a W vacancy in a stack of orthorhombic Hf0.5Zr0.5O2 between W(001) electrodes with 6.0 more O per nm², in the electrode's outer plane at interface 1, at a site bonded to 2 O + 6 W, 7.5×10¹³ per cm² | r2SCAN (remark: one site in one model; includes another atom's leaving its site) | shortest distance across the vacancy, O-O: 2.67 Å